DFT results

1. hydrogen-passivated Si₀.₅Ge₀.₅(100)-2×1 surface with a single H bonded to every dimer atom, etch step (*Ge)(*GeH)(*Si)SiH + H2O(g) → (*Ge)(*GeH)SiH(OH) + *SiH (H2O breaking the Si-Si back bond), target Si bound before the step to H at 1.49 Å, another Si at 2.36 Å and two Ge neighbours at 2.40 and 2.45 Å, 2.36 Å bond severed, in-plane cell area 1.22 nm²: rev-vdW-DF2//r2SCAN+rVV10 (remark: r2SCAN+rVV10 missed its lab check on barriers; one random arrangement of the alloy) activation barrier (from the adsorbed state) 1.46 eV, transition-state energy (relative to the separated reactants) 1.24 eV, reverse barrier 1.37 eV, overall barrier (largest rise from any state to a later one) 1.46 eV
2. Ge–Tl pair (neutral atoms, isolated), lowest-energy state found, with respect to the isolated atoms: scalar-relativistic PBE0 (remark: not checked against measurements) interaction energy (0.8 Å apart) 563.0 eV, interaction energy (0.9 Å apart) 348.4 eV, interaction energy (1 Å apart) 217.6 eV
3. gaseous MoCp(allyl)(CO)2⁻, doublet, rearranged, anion of: (allyl)dicarbonyl(cyclopentadienyl)molybdenum: ωB97X-D3(BJ) Hirshfeld charge on the Mo atom 0.36 e, Hirshfeld spin population on the Mo atom 0.66
4. Ru–Os pair (neutral atoms, isolated), lowest-energy spin-unrestricted solution found: scalar-relativistic ωB97M-V (remark: unlike r2SCAN's) net number of unpaired spins (1.6 Å apart) 0.00, net number of unpaired spins (1.8 Å apart) 0.00, net number of unpaired spins (2 Å apart) 2
5. 4H-silicon carbide (space group P6₃mc), substitutional zinc on the silicon site, 4H polytype, charge -1, spin 1/2, on the hexagonal site of Si, about Cs symmetry, nucleus: C with 3 Si at 1.85 to 1.86 Å and 1 Zn at 2.17 Å, with the most spin: DFT-HSE06 isotropic ¹³C hyperfine coupling a 52.6 MHz, axial ¹³C hyperfine coupling b (A∥ = a + 2b) 45.4 MHz, net spin on the atom (in its Voronoi cell) 0.482 electrons, net s spin on the atom (in its PAW sphere) 0.016 electrons, net p spin on the atom (in its PAW sphere) 0.258 electrons
6. amorphous InGaZnO_x (In/Ga/Zn molar ratio 2/1/2), H atom (neighbours Ga at 1.54 Å (which has 3 O); nearest O at 2.49 and 2.53 Å) at an O vacancy holding one H (charge +1; as H on metal; the missing O was bonded to 1 In and 2 Ga; nearest metals Ga at 2.1 Å, Ga at 2.4 Å, In at 2.7 Å, Zn at 3.2 Å and Zn at 3.2 Å): LAK on r2SCAN geometries (remark: such values missed their lab check, which had only other elements; a learned potential made the glass) quadrupole coupling C_Q of ²H 0.091 MHz, field-gradient asymmetry η 0.08
7. the reaction MoO2(NH2)Br2* + H* → MoO2(NH2)Br* + HBr* on Mo/N-terminated β-Mo2N(001): r2SCAN+rVV10//rev-vdW-DF2 (remark: the same calculation in rev-vdW-DF2 missed its lab check; a much lower path may exist; only an estimate, as no saddle converged) activation barrier from the separately adsorbed reactants 1.86 eV
8. CH₂CH(C)O* + O* → CHCH(C)O* + OH* on Rh(211): harmonic transition-state theory on rev-vdW-DF2 (remark: this method missed its lab check on barriers) log10 of the forward rate constant in s⁻¹ (200 °C, per site at unit coverages) -1.5, log10 of the forward rate constant in s⁻¹ (300 °C, per site at unit coverages) 1.0, log10 of the forward rate constant in s⁻¹ (400 °C, per site at unit coverages) 2.9, log10 of the backward rate constant in s⁻¹ (300 °C, per site at unit coverages) 1.5